Relaxed structures from a DFT study of the reaction O-ZrI3* + H2O → O-ZrI2(OH)* + HI (co-reactant's ligand exchange; following O-H* + ZrI4 → O-ZrI3* + HI; the grafted Zr is bonded to one O and one OH of the surface) on α-cristobalite SiO2(101) with 4.9 single silanols per nm²

They can include metastable forms, forms that only their symmetry keeps from distorting, and reference structures, such as a clean host or a free molecule. Many lattices were held, and may come from another functional. Learned potentials proposed many of the starting structures, and made any amorphous part.

A slab (17 H, 3 I, 65 O, 32 Si and 1 Zr atoms), relaxed in r2SCAN+rVV10 with the first 40 atoms held:
118
Lattice="12.8567 0 0 -2.0524 12.6918 0 0 0 25" pbc="T T F"
H 7.08 2.814 6
H 3.353 5.987 6
H -0.375 9.16 6
H 8.755 12.333 6
H 1.73 0.184 6.474
H 10.859 3.357 6.474
H 7.132 6.53 6.474
H 3.405 9.703 6.474
O 5.86 1.102 7.332
O 2.133 4.275 7.332
O 11.262 7.448 7.332
O 7.535 10.621 7.332
Si 6.589 2.542 7.355
Si 2.862 5.715 7.355
Si -0.866 8.888 7.355
Si 8.264 12.061 7.355
Si 2.254 0.295 7.843
O 9.267 0.518 7.774
Si 11.383 3.467 7.843
O 5.539 3.691 7.774
Si 7.656 6.64 7.843
O 1.812 6.864 7.774
Si 3.929 9.813 7.843
O 10.941 10.037 7.774
O 0 2.816 7.898
O 9.129 5.989 7.898
O 5.402 9.162 7.898
O 1.675 12.335 7.898
Si 5.232 0.017 8.345
O 2.383 1.84 8.29
Si 1.505 3.19 8.345
O 11.512 5.013 8.29
Si 10.634 6.363 8.345
O 7.785 8.186 8.29
Si 6.907 9.536 8.345
O 4.058 11.358 8.29
O 7.806 2.577 8.414
O 4.078 5.75 8.414
O 0.351 8.923 8.414
O 9.481 12.096 8.414
Si 5.381 4.895 8.843
Si 1.652 8.065 8.849
Si 10.775 11.238 8.845
Si 9.104 1.718 8.85
O 10.411 2.671 8.866
O 6.683 5.849 8.866
O 2.952 9.024 8.867
O -0.773 12.19 8.869
O 5.258 0.644 9.839
O 10.671 7 9.828
O 6.952 10.181 9.818
O 1.524 3.788 9.85
O 8.895 1.138 10.341
O 5.189 4.309 10.334
O 1.475 7.467 10.34
O 10.526 10.66 10.329
O 5.526 8.51 11.243
Si 4.666 0.392 11.319
Si 0.93 3.531 11.326
O 9.351 5.266 11.271
Si 10.062 6.719 11.295
Si 6.334 9.912 11.279
O 1.812 11.678 11.294
O 0.161 2.107 11.355
O 5.318 11.113 11.634
O 3.659 1.595 11.713
O -0.102 4.714 11.705
O 9.007 7.876 11.674
Si 5.779 4.523 11.825
Si 11.105 10.776 11.831
Si 9.452 1.297 11.852
Si 2.027 7.662 11.851
O -0.273 10.127 11.866
O 10.917 0.624 11.973
O 7.232 3.842 11.971
O 3.496 7.025 12.032
O 5.915 6.083 12.206
O 2.142 9.231 12.228
O 9.623 2.85 12.27
Si 5.033 7.427 12.346
Si 1.223 10.553 12.291
O -1.602 12.325 12.294
O 5.842 0.391 12.427
Si 12.436 0.988 12.372
O 2.119 3.562 12.425
Si 8.755 4.216 12.354
O 11.256 6.745 12.39
O 7.518 9.906 12.372
O 8.431 0.543 12.847
Si 3.486 2.791 12.789
O 4.754 3.777 12.827
Si -0.277 5.907 12.785
O 0.999 6.893 12.835
Si 8.814 9.035 12.802
O 10.125 9.982 12.827
Si 5.117 12.22 12.793
O 8.775 4.837 13.848
O 5.308 7.982 13.846
O 1.225 11.151 13.798
O 12.596 1.493 13.921
H 12.303 2.381 14.155
O -0.507 5.195 14.235
H 9.601 5.172 14.21
H 4.874 8.79 14.151
O 4.933 11.4 14.174
O 3.31 2.218 14.313
O 8.622 8.419 14.281
H 7.74 8.089 14.489
H 4.115 2.11 14.842
H 2.315 1.147 15.036
H -0.218 5.68 15.014
H 4.564 11.833 14.957
H 0.923 0.436 15.15
O 1.839 0.392 15.478
Zr 0.97 11.193 15.685
I 2.448 8.913 16.253
I -1.478 10.151 16.367
I 4.928 0.282 16.791

A slab (17 H, 3 I, 65 O, 32 Si and 1 Zr atoms), relaxed in r2SCAN+rVV10 with the first 40 atoms held:
118
Lattice="12.8567 0 0 -2.0524 12.6918 0 0 0 25" pbc="T T F"
H 7.08 2.814 6
H 3.353 5.987 6
H -0.375 9.16 6
H 8.755 12.333 6
H 1.73 0.184 6.474
H 10.859 3.357 6.474
H 7.132 6.53 6.474
H 3.405 9.703 6.474
O 5.86 1.102 7.332
O 2.133 4.275 7.332
O 11.262 7.448 7.332
O 7.535 10.621 7.332
Si 6.589 2.542 7.355
Si 2.862 5.715 7.355
Si -0.866 8.888 7.355
Si 8.264 12.061 7.355
Si 2.254 0.295 7.843
O 9.267 0.518 7.774
Si 11.383 3.467 7.843
O 5.539 3.691 7.774
Si 7.656 6.64 7.843
O 1.812 6.864 7.774
Si 3.929 9.813 7.843
O 10.941 10.037 7.774
O 0 2.816 7.898
O 9.129 5.989 7.898
O 5.402 9.162 7.898
O 1.675 12.335 7.898
Si 5.232 0.017 8.345
O 2.383 1.84 8.29
Si 1.505 3.19 8.345
O 11.512 5.013 8.29
Si 10.634 6.363 8.345
O 7.785 8.186 8.29
Si 6.907 9.536 8.345
O 4.058 11.358 8.29
O 7.806 2.577 8.414
O 4.078 5.75 8.414
O 0.351 8.923 8.414
O 9.481 12.096 8.414
Si 1.653 8.068 8.846
Si 9.107 1.721 8.854
O 10.408 2.677 8.864
Si 5.378 4.888 8.851
O 6.677 5.85 8.865
O 2.955 9.023 8.868
Si 10.784 11.238 8.86
O -0.773 12.196 8.864
O 5.209 0.66 9.827
O 1.511 3.876 9.796
O 10.65 7.014 9.821
O 6.915 10.172 9.827
O 5.187 4.276 10.333
O 1.473 7.489 10.346
O 8.93 1.15 10.357
O 10.633 10.667 10.368
O 0.081 2.198 11.213
Si 0.831 3.634 11.231
O 9.15 5.399 11.243
Si 4.553 0.464 11.288
Si 9.962 6.801 11.262
O 5.435 8.584 11.314
Si 6.248 9.985 11.278
O 1.724 11.73 11.315
O 3.549 1.677 11.638
O -0.215 4.824 11.551
O 8.969 8.035 11.58
O 5.248 11.22 11.574
Si 9.421 1.402 11.884
Si 5.663 4.518 11.864
Si 1.915 7.683 11.884
Si 11.083 10.906 11.914
O 10.887 0.795 12.15
O 7.132 3.913 12.133
O 5.795 6.103 12.146
O 9.53 2.973 12.227
O 3.398 7.116 12.189
O -0.308 10.305 12.232
O 2.007 3.711 12.328
O 2.019 9.252 12.301
O -1.659 12.478 12.253
O 5.753 0.494 12.375
Si 12.438 1.174 12.377
Si 8.67 4.332 12.375
O 11.12 6.81 12.395
Si 4.964 7.456 12.379
O 7.414 10.018 12.396
Si 1.243 10.688 12.464
Si -0.429 5.917 12.732
Si 8.733 9.142 12.744
Si 5.031 12.354 12.709
O 8.367 0.624 12.843
Si 3.296 2.833 12.76
O 4.599 3.793 12.839
O 0.86 6.898 12.821
O 10.007 10.132 12.846
O -0.169 1.881 13.82
O 8.889 5.002 13.84
O 5.216 7.996 13.902
O 1.681 11.27 13.902
H 2.653 9.075 13.967
O -0.778 5.176 14.135
O 8.34 8.411 14.144
O 4.712 11.594 14.138
H 0.739 1.842 14.165
O 2.824 2.209 14.173
H 9.783 4.933 14.207
H 6.132 8.109 14.204
H -0.38 4.314 14.309
H 8.794 7.596 14.386
H 3.486 1.853 14.8
H 3.904 8.72 14.839
H 5.435 11.366 14.753
O 3.026 9.161 14.867
Zr 2.775 11.245 15.579
I 5.346 1.248 16.207
I 5.017 10.337 17.135
I 0.764 10.801 17.35

A slab (17 H, 3 I, 65 O, 32 Si and 1 Zr atoms), relaxed in r2SCAN+rVV10 with the first 40 atoms held:
118
Lattice="12.8567 0 0 -2.0524 12.6918 0 0 0 25" pbc="T T F"
H 7.08 2.814 6
H 3.353 5.987 6
H -0.375 9.16 6
H 8.755 12.333 6
H 1.73 0.184 6.474
H 10.859 3.357 6.474
H 7.132 6.53 6.474
H 3.405 9.703 6.474
O 5.86 1.102 7.332
O 2.133 4.275 7.332
O 11.262 7.448 7.332
O 7.535 10.621 7.332
Si 6.589 2.542 7.355
Si 2.862 5.715 7.355
Si -0.866 8.888 7.355
Si 8.264 12.061 7.355
Si 2.254 0.294 7.843
O 9.266 0.518 7.774
Si 11.383 3.467 7.843
O 5.539 3.691 7.774
Si 7.656 6.64 7.843
O 1.812 6.864 7.774
Si 3.929 9.813 7.843
O 10.942 10.037 7.774
O 0 2.816 7.898
O 9.129 5.989 7.898
O 5.402 9.162 7.898
O 1.675 12.335 7.898
Si 5.232 0.017 8.345
O 2.383 1.84 8.29
Si 1.505 3.19 8.345
O 11.512 5.013 8.29
Si 10.634 6.363 8.345
O 7.785 8.186 8.29
Si 6.907 9.536 8.345
O 4.058 11.358 8.29
O 7.806 2.577 8.414
O 4.078 5.75 8.414
O 0.351 8.923 8.414
O 9.48 12.096 8.414
Si 5.38 4.895 8.843
Si 1.652 8.065 8.849
Si 10.775 11.238 8.845
Si 9.104 1.718 8.851
O 10.411 2.67 8.867
O 6.683 5.848 8.867
O 2.952 9.023 8.867
O -0.773 12.19 8.87
O 5.258 0.646 9.839
O 1.526 3.791 9.848
O 10.672 7 9.828
O 6.953 10.18 9.819
O 8.896 1.139 10.342
O 5.186 4.307 10.332
O 1.472 7.467 10.34
O 10.53 10.657 10.328
O 5.541 8.502 11.249
Si 4.674 0.389 11.32
Si 0.937 3.53 11.326
O 9.365 5.262 11.278
Si 10.071 6.717 11.299
Si 6.343 9.908 11.284
O 1.828 11.67 11.295
O 0.172 2.105 11.355
O 5.324 11.103 11.646
O 3.659 1.584 11.725
O -0.097 4.71 11.708
O 9.013 7.87 11.682
Si 5.786 4.515 11.821
Si 2.033 7.656 11.848
Si -1.742 10.773 11.828
Si 9.459 1.294 11.851
O -0.262 10.126 11.861
O 10.926 0.623 11.964
O 7.24 3.834 11.954
O 3.503 7.017 12.016
O 5.923 6.073 12.205
O 2.151 9.222 12.232
O 9.63 2.846 12.276
Si 5.039 7.416 12.344
Si 1.234 10.548 12.291
O -1.593 12.322 12.291
O 5.855 0.394 12.422
Si 12.444 0.985 12.368
O 2.131 3.566 12.419
Si 8.758 4.211 12.353
O 11.269 6.748 12.388
O 7.531 9.906 12.372
O 8.444 0.537 12.849
Si 3.492 2.788 12.791
O 4.768 3.765 12.827
Si -0.269 5.904 12.787
O 1.012 6.884 12.837
Si 8.825 9.034 12.805
O 10.139 9.977 12.827
Si 5.125 12.22 12.797
O 8.759 4.828 13.849
O 5.301 7.963 13.848
O 1.235 11.146 13.798
O 12.6 1.484 13.919
H 12.292 2.366 14.159
O -0.5 5.193 14.238
H 9.577 5.17 14.222
H 4.843 8.752 14.167
O 4.936 11.414 14.185
O 3.306 2.23 14.32
O 8.636 8.424 14.287
H 7.756 8.09 14.499
H 4.108 2.13 14.855
H 2.315 1.147 15.038
H -0.211 5.677 15.017
H 4.571 11.855 14.965
H 0.928 0.429 15.138
O 1.841 0.387 15.473
Zr 0.985 11.196 15.685
I 2.496 8.941 16.263
I -1.449 10.126 16.369
I 4.924 0.304 16.8

A slab (16 H, 2 I, 65 O, 32 Si and 1 Zr atoms), relaxed in r2SCAN+rVV10 with the first 40 atoms held:
116
Lattice="12.8567 0 0 -2.0524 12.6918 0 0 0 25" pbc="T T F"
H 7.08 2.814 6
H 3.353 5.987 6
H -0.375 9.16 6
H 8.755 12.333 6
H 1.73 0.184 6.474
H 10.859 3.357 6.474
H 7.132 6.53 6.474
H 3.405 9.703 6.474
O 5.86 1.102 7.332
O 2.133 4.275 7.332
O 11.262 7.448 7.332
O 7.535 10.621 7.332
Si 6.589 2.542 7.355
Si 2.862 5.715 7.355
Si -0.866 8.888 7.355
Si 8.264 12.061 7.355
Si 2.254 0.295 7.843
O 9.267 0.518 7.774
Si 11.383 3.467 7.843
O 5.539 3.691 7.774
Si 7.656 6.64 7.843
O 1.812 6.864 7.774
Si 3.929 9.813 7.843
O 10.941 10.037 7.774
O 0 2.816 7.898
O 9.129 5.989 7.898
O 5.402 9.162 7.898
O 1.675 12.335 7.898
Si 5.232 0.017 8.345
O 2.383 1.84 8.29
Si 1.505 3.19 8.345
O 11.512 5.013 8.29
Si 10.634 6.363 8.345
O 7.785 8.186 8.29
Si 6.907 9.536 8.345
O 4.058 11.358 8.29
O 7.806 2.577 8.414
O 4.078 5.75 8.414
O 0.351 8.923 8.414
O 9.481 12.096 8.414
Si 1.646 8.063 8.845
Si 9.103 1.717 8.856
O 10.41 2.668 8.867
Si 5.381 4.898 8.851
O 6.684 5.85 8.865
O 2.953 9.015 8.868
Si 10.782 11.238 8.853
O -0.775 12.198 8.865
O 5.233 0.675 9.823
O 1.529 3.794 9.842
O 10.66 7.009 9.821
O 6.962 10.166 9.828
O 1.405 7.442 10.314
O 10.605 10.656 10.347
O 8.886 1.146 10.356
O 5.2 4.362 10.364
O 9.297 5.281 11.239
O 5.506 8.483 11.212
O 1.738 11.682 11.2
Si 4.576 0.403 11.271
O 0.062 2.166 11.315
Si 0.874 3.567 11.294
Si 10.018 6.734 11.272
Si 6.317 9.884 11.274
O -0.129 4.788 11.614
O 8.962 7.901 11.628
O 5.282 11.084 11.604
O 3.575 1.602 11.685
Si 1.936 7.651 11.825
Si 9.385 1.313 11.889
Si 5.699 4.568 11.892
Si 11.091 10.839 11.883
O 3.405 6.998 11.981
O 10.853 0.668 12.076
O 7.171 3.952 12.105
O -0.289 10.229 12.11
O 2.093 9.221 12.152
O 9.508 2.866 12.312
O 5.789 6.12 12.344
Si 4.908 7.474 12.327
Si 1.268 10.6 12.321
O -1.666 12.405 12.283
O 5.764 0.378 12.376
Si 12.387 1.074 12.382
O 2.035 3.578 12.421
Si 8.722 4.278 12.384
O 11.192 6.786 12.382
O 7.455 9.879 12.416
Si 5.028 12.214 12.723
Si 3.39 2.777 12.793
O 4.658 3.768 12.826
Si -0.36 5.915 12.758
O 0.924 6.899 12.837
Si 8.792 9.029 12.791
O 10.039 10.059 12.819
O 8.349 0.509 12.851
O 5.009 8.333 13.711
O -0.251 1.768 13.846
O 8.907 4.988 13.837
O 1.64 11.225 13.757
O 4.659 11.408 14.131
H 9.807 5.016 14.193
O -0.719 5.206 14.177
O 8.658 8.353 14.248
H 4.982 10.489 14.17
O 3.31 2.203 14.309
H 8.473 7.409 14.294
H -0.275 4.378 14.392
H 4.635 8.014 14.541
H 12.513 1.206 14.622
H 2.544 1.705 14.622
H 4.905 1.572 15.217
Zr 2.608 11.72 15.374
O 5.408 0.783 15.482
I 0.225 12.321 16.723
I 3.62 9.59 16.87

A slab (16 H, 2 I, 65 O, 32 Si and 1 Zr atoms), relaxed in r2SCAN+rVV10 with the first 40 atoms held:
116
Lattice="12.8567 0 0 -2.0524 12.6918 0 0 0 25" pbc="T T F"
H 7.08 2.814 6
H 3.353 5.987 6
H -0.375 9.16 6
H 8.755 12.333 6
H 1.73 0.184 6.474
H 10.859 3.357 6.474
H 7.132 6.53 6.474
H 3.405 9.703 6.474
O 5.86 1.102 7.332
O 2.133 4.275 7.332
O 11.262 7.448 7.332
O 7.535 10.621 7.332
Si 6.589 2.542 7.355
Si 2.862 5.715 7.355
Si -0.866 8.888 7.355
Si 8.264 12.061 7.355
Si 2.254 0.295 7.843
O 9.267 0.518 7.774
Si 11.383 3.467 7.843
O 5.539 3.691 7.774
Si 7.656 6.64 7.843
O 1.812 6.864 7.774
Si 3.929 9.813 7.843
O 10.941 10.037 7.774
O 0 2.816 7.898
O 9.129 5.989 7.898
O 5.402 9.162 7.898
O 1.675 12.335 7.898
Si 5.232 0.017 8.345
O 2.383 1.84 8.29
Si 1.505 3.19 8.345
O 11.512 5.013 8.29
Si 10.634 6.363 8.345
O 7.785 8.186 8.29
Si 6.907 9.536 8.345
O 4.058 11.358 8.29
O 7.806 2.577 8.414
O 4.078 5.75 8.414
O 0.351 8.923 8.414
O 9.481 12.096 8.414
Si 1.646 8.062 8.845
Si 9.106 1.719 8.854
O 10.408 2.674 8.866
Si 5.379 4.894 8.854
O 6.682 5.848 8.865
O 2.952 9.017 8.869
Si 10.784 11.238 8.854
O -0.773 12.197 8.864
O 5.232 0.663 9.828
O 1.534 3.836 9.819
O 10.652 7.009 9.822
O 6.942 10.166 9.833
O 1.403 7.442 10.314
O 8.918 1.146 10.358
O 5.19 4.34 10.361
O 10.617 10.663 10.352
O 0.094 2.15 11.225
O 9.241 5.322 11.246
O 5.509 8.477 11.228
Si 4.581 0.414 11.28
Si 0.865 3.574 11.258
Si 10.006 6.753 11.274
Si 6.31 9.883 11.287
O 1.768 11.677 11.26
O -0.168 4.768 11.591
O 8.977 7.944 11.63
O 5.275 11.082 11.643
O 3.576 1.609 11.675
Si 1.928 7.628 11.83
Si 9.423 1.348 11.886
Si 5.678 4.536 11.894
Si -1.753 10.868 11.887
O 3.402 6.987 11.983
O 10.893 0.735 12.115
O 7.151 3.918 12.114
O -0.284 10.239 12.13
O 2.081 9.196 12.178
O 9.518 2.906 12.288
O 5.783 6.092 12.325
Si 4.91 7.452 12.33
O -1.625 12.435 12.263
O 5.784 0.42 12.374
Si 12.442 1.114 12.371
O 2.027 3.609 12.379
Si 8.696 4.295 12.381
O 11.181 6.778 12.383
O 7.456 9.9 12.422
Si 1.274 10.581 12.354
Si -0.38 5.886 12.747
Si 5.049 12.257 12.715
O 8.375 0.543 12.84
Si 3.345 2.771 12.796
O 4.643 3.739 12.845
O 0.914 6.861 12.828
Si 8.805 9.068 12.795
O 10.042 10.108 12.827
O 5.039 8.276 13.724
O -0.208 1.813 13.828
O 8.867 4.979 13.847
O 1.643 11.165 13.817
H 9.77 5.034 14.194
O -0.738 5.166 14.16
O 4.678 11.568 14.188
H 0.654 1.689 14.25
O 2.999 2.165 14.251
H -0.371 4.288 14.324
H 8.406 7.479 14.312
O 8.692 8.396 14.256
H 5.135 10.737 14.4
H 4.626 7.982 14.543
H 3.733 1.803 14.786
H 5.957 1.39 15.278
O 5.146 0.891 15.409
Zr 2.576 11.695 15.423
I 3.861 9.636 16.808
I 0.4 11.973 17.063

A slab (16 H, 2 I, 65 O, 32 Si and 1 Zr atoms), relaxed in r2SCAN+rVV10 with the first 40 atoms held:
116
Lattice="12.8567 0 0 -2.0524 12.6918 0 0 0 25" pbc="T T F"
H 7.08 2.814 6
H 3.353 5.987 6
H -0.375 9.16 6
H 8.755 12.333 6
H 1.73 0.184 6.474
H 10.859 3.357 6.474
H 7.132 6.53 6.474
H 3.405 9.703 6.474
O 5.86 1.102 7.332
O 2.133 4.275 7.332
O 11.262 7.448 7.332
O 7.535 10.621 7.332
Si 6.589 2.542 7.355
Si 2.862 5.715 7.355
Si -0.866 8.888 7.355
Si 8.264 12.061 7.355
Si 2.254 0.295 7.843
O 9.267 0.518 7.774
Si 11.383 3.467 7.843
O 5.539 3.691 7.774
Si 7.656 6.64 7.843
O 1.812 6.864 7.774
Si 3.929 9.813 7.843
O 10.941 10.037 7.774
O 0 2.816 7.898
O 9.129 5.989 7.898
O 5.402 9.162 7.898
O 1.675 12.335 7.898
Si 5.232 0.017 8.345
O 2.383 1.84 8.29
Si 1.505 3.19 8.345
O 11.512 5.013 8.29
Si 10.634 6.363 8.345
O 7.785 8.186 8.29
Si 6.907 9.536 8.345
O 4.058 11.358 8.29
O 7.806 2.577 8.414
O 4.078 5.75 8.414
O 0.351 8.923 8.414
O 9.481 12.096 8.414
Si 5.379 4.891 8.849
Si 9.107 1.721 8.851
O 10.408 2.676 8.865
O 6.678 5.852 8.865
Si 1.652 8.062 8.851
O 2.952 9.023 8.867
Si 10.781 11.237 8.856
O -0.773 12.193 8.866
O 5.231 0.683 9.816
O 1.527 3.837 9.821
O 10.665 7.019 9.816
O 6.887 10.184 9.827
O 5.2 4.289 10.337
O 1.482 7.444 10.334
O 8.928 1.148 10.354
O 10.586 10.664 10.355
O 0.089 2.172 11.248
O 9.189 5.374 11.221
O 1.726 11.729 11.229
Si 4.561 0.456 11.264
Si 0.86 3.598 11.266
Si 9.986 6.784 11.255
O 5.454 8.559 11.307
Si 6.251 9.968 11.291
O 3.558 1.663 11.636
O -0.166 4.804 11.591
O 8.973 7.998 11.581
O 5.233 11.173 11.659
Si 9.429 1.393 11.876
Si 5.693 4.524 11.862
Si 1.945 7.681 11.869
Si 11.08 10.867 11.888
O 10.884 0.758 12.137
O 7.161 3.912 12.123
O -0.304 10.247 12.108
O 9.56 2.96 12.229
O 5.821 6.102 12.18
O 3.414 7.075 12.165
O 2.072 9.26 12.168
Si 1.246 10.638 12.33
O -1.654 12.433 12.264
O 5.748 0.48 12.365
Si 12.436 1.126 12.387
O 2.019 3.64 12.391
Si 8.702 4.323 12.362
O 11.143 6.797 12.385
Si 4.964 7.449 12.383
O 7.443 10 12.381
Si -0.394 5.928 12.74
Si 8.746 9.111 12.74
Si 5.03 12.354 12.741
O 8.358 0.644 12.84
Si 3.349 2.803 12.779
O 4.638 3.781 12.834
O 0.881 6.922 12.823
O 10.034 10.083 12.846
O -0.2 1.804 13.849
O 8.924 5.003 13.824
O 1.595 11.252 13.782
O 5.215 8.018 13.897
O 8.348 8.378 14.14
H 0.686 1.726 14.231
O 2.997 2.165 14.224
H 9.827 4.957 14.173
O -0.758 5.214 14.156
H 6.144 8.123 14.161
O 4.764 11.681 14.223
H 8.763 7.531 14.341
H -0.323 4.38 14.369
H 3.694 1.834 14.812
H 4.16 8.885 14.993
H 5.204 12.142 14.951
O 3.551 9.446 15.517
Zr 2.531 11.026 15.471
I 5.387 0.782 16.656
I 0.409 10.407 17.086

A slab (16 H, 2 I, 65 O, 32 Si and 1 Zr atoms), relaxed in r2SCAN+rVV10 with the first 40 atoms held:
116
Lattice="12.8567 0 0 -2.0524 12.6918 0 0 0 25" pbc="T T F"
H 7.08 2.814 6
H 3.353 5.987 6
H -0.375 9.16 6
H 8.755 12.333 6
H 1.73 0.184 6.474
H 10.859 3.357 6.474
H 7.132 6.53 6.474
H 3.405 9.703 6.474
O 5.86 1.102 7.332
O 2.133 4.275 7.332
O 11.262 7.448 7.332
O 7.535 10.621 7.332
Si 6.589 2.542 7.355
Si 2.862 5.715 7.355
Si -0.866 8.888 7.355
Si 8.264 12.061 7.355
Si 2.254 0.294 7.843
O 9.266 0.518 7.774
Si 11.383 3.467 7.843
O 5.539 3.691 7.774
Si 7.656 6.64 7.843
O 1.812 6.864 7.774
Si 3.929 9.813 7.843
O 10.942 10.037 7.774
O 0 2.816 7.898
O 9.129 5.989 7.898
O 5.402 9.162 7.898
O 1.675 12.335 7.898
Si 5.232 0.017 8.345
O 2.383 1.84 8.29
Si 1.505 3.19 8.345
O 11.512 5.013 8.29
Si 10.634 6.363 8.345
O 7.785 8.186 8.29
Si 6.907 9.536 8.345
O 4.058 11.358 8.29
O 7.806 2.577 8.414
O 4.078 5.75 8.414
O 0.351 8.923 8.414
O 9.48 12.096 8.414
Si 1.653 8.063 8.85
Si 9.108 1.72 8.852
O 10.408 2.677 8.866
Si 5.379 4.891 8.85
O 6.678 5.852 8.866
O 2.953 9.023 8.867
Si 10.782 11.238 8.854
O -0.774 12.195 8.866
O 5.227 0.675 9.822
O 1.516 3.844 9.818
O 10.646 7.021 9.819
O 6.917 10.179 9.825
O 5.199 4.296 10.341
O 1.481 7.448 10.334
O 8.93 1.138 10.35
O 10.598 10.658 10.352
O 9.166 5.4 11.25
Si 4.546 0.479 11.27
O 0.056 2.212 11.261
Si 0.842 3.629 11.264
Si 9.967 6.807 11.263
O 5.425 8.591 11.297
Si 6.243 9.987 11.272
O 1.694 11.762 11.258
O 3.56 1.705 11.621
O -0.169 4.85 11.582
O 8.963 8.033 11.59
O 5.25 11.224 11.581
Si 9.419 1.393 11.876
Si 5.682 4.546 11.868
Si 1.938 7.705 11.867
Si 11.078 10.89 11.885
O 7.144 3.929 12.142
O -0.315 10.263 12.146
O 10.876 0.766 12.154
O 9.54 2.965 12.203
O 5.812 6.129 12.168
O 3.404 7.098 12.176
O 2.068 9.285 12.152
O -1.651 12.462 12.223
O 5.727 0.495 12.382
Si 12.428 1.145 12.39
O 2.005 3.672 12.385
Si 8.689 4.327 12.376
O 11.129 6.828 12.389
Si 4.955 7.474 12.377
O 7.403 10.012 12.4
Si 1.237 10.656 12.356
Si -0.403 5.965 12.739
Si 8.732 9.149 12.744
Si 5.014 12.363 12.706
O 8.345 0.64 12.835
Si 3.334 2.834 12.774
O 4.615 3.821 12.84
O 0.87 6.961 12.827
O 10.009 10.133 12.839
O 1.609 11.239 13.813
O -0.196 1.788 13.863
O 8.921 4.967 13.851
O 5.223 8.049 13.889
O 4.673 11.63 14.145
H 0.698 1.723 14.23
O 2.969 2.179 14.207
H 9.826 4.929 14.192
O -0.766 5.256 14.157
H 6.154 8.055 14.168
O 8.34 8.441 14.159
H -0.263 4.482 14.432
H 8.87 7.701 14.473
H 5.336 11.037 14.518
H 3.662 1.863 14.812
H 4.183 8.91 15.125
Zr 2.607 11.118 15.48
O 3.726 9.588 15.657
I 5.356 0.923 16.566
I 0.524 10.452 17.14

A slab (16 H, 2 I, 65 O, 32 Si and 1 Zr atoms), relaxed in r2SCAN+rVV10 with the first 40 atoms held:
116
Lattice="12.8567 0 0 -2.0524 12.6918 0 0 0 25" pbc="T T F"
H 7.08 2.814 6
H 3.353 5.987 6
H -0.375 9.16 6
H 8.755 12.333 6
H 1.73 0.184 6.474
H 10.859 3.357 6.474
H 7.132 6.53 6.474
H 3.405 9.703 6.474
O 5.86 1.102 7.332
O 2.133 4.275 7.332
O 11.262 7.448 7.332
O 7.535 10.621 7.332
Si 6.589 2.542 7.355
Si 2.862 5.715 7.355
Si -0.866 8.888 7.355
Si 8.264 12.061 7.355
Si 2.254 0.295 7.843
O 9.267 0.518 7.774
Si 11.383 3.467 7.843
O 5.539 3.691 7.774
Si 7.656 6.64 7.843
O 1.812 6.864 7.774
Si 3.929 9.813 7.843
O 10.941 10.037 7.774
O 0 2.816 7.898
O 9.129 5.989 7.898
O 5.402 9.162 7.898
O 1.675 12.335 7.898
Si 5.232 0.017 8.345
O 2.383 1.84 8.29
Si 1.505 3.19 8.345
O 11.512 5.013 8.29
Si 10.634 6.363 8.345
O 7.785 8.186 8.29
Si 6.907 9.536 8.345
O 4.058 11.358 8.29
O 7.806 2.577 8.414
O 4.078 5.75 8.414
O 0.351 8.923 8.414
O 9.481 12.096 8.414
Si 1.65 8.063 8.848
Si 9.107 1.721 8.852
O 10.408 2.676 8.865
Si 5.377 4.892 8.851
O 6.679 5.848 8.865
O 2.952 9.022 8.867
Si 10.783 11.239 8.853
O -0.772 12.196 8.864
O 5.237 0.659 9.832
O 1.528 3.854 9.81
O 10.628 7.01 9.825
O 6.937 10.159 9.832
O 5.176 4.3 10.34
O 1.447 7.464 10.333
O 8.929 1.142 10.353
O 10.615 10.666 10.353
O 0.066 2.198 11.218
Si 0.846 3.618 11.246
Si 4.564 0.443 11.28
O 9.185 5.388 11.293
Si 9.975 6.802 11.287
O 5.44 8.545 11.288
Si 6.273 9.929 11.278
O 1.728 11.717 11.263
O 3.573 1.656 11.65
O -0.173 4.824 11.573
O 8.976 8.025 11.63
O 5.269 11.171 11.574
Si 9.428 1.385 11.877
Si 5.677 4.532 11.864
Si 1.938 7.668 11.861
Si 11.09 10.902 11.886
O 10.889 0.762 12.142
O 7.135 3.886 12.09
O 3.405 7.045 12.096
O 9.532 2.95 12.235
O 5.816 6.102 12.201
O 2.074 9.245 12.205
O -0.305 10.264 12.157
O -1.625 12.475 12.228
O 5.744 0.432 12.403
Si 12.44 1.152 12.365
O 2.009 3.645 12.364
Si 8.664 4.308 12.392
O 11.16 6.817 12.388
Si 4.945 7.447 12.385
O 7.413 9.967 12.421
Si 1.25 10.623 12.362
Si -0.395 5.929 12.742
Si 5.048 12.315 12.682
O 8.365 0.6 12.831
Si 3.333 2.814 12.771
O 4.62 3.788 12.84
O 0.889 6.917 12.833
Si 8.771 9.145 12.795
O 10.019 10.169 12.84
O -0.184 1.839 13.823
O 1.627 11.233 13.822
O 8.783 4.918 13.885
O 5.248 7.997 13.872
O 4.731 11.536 14.128
H 0.713 1.783 14.185
O 2.944 2.178 14.209
H 9.666 5.114 14.225
O -0.727 5.195 14.152
H -0.407 4.293 14.278
O 8.638 8.499 14.268
H 7.875 7.932 14.428
H 4.632 8.534 14.411
H 5.387 10.884 14.417
H 3.639 1.887 14.821
Zr 2.748 11.216 15.395
O 3.852 9.569 15.606
H 3.659 8.95 16.32
I 5.461 1.039 16.415
I 0.922 10.462 17.293
